DFT results

Compound  Case  Method  Remark  Surface energy [J/m^2]
cubic rubidium sulfide(111)  thickness t = 9.0 Å  r2SCAN meta-GGA  -  0.2
marcasite-type chromium diantimonide(001)  thickness t = 6.3 Å  r2SCAN meta-GGA  not the ground state; doubtful: it includes the strain energy of another functional's geometry  0.6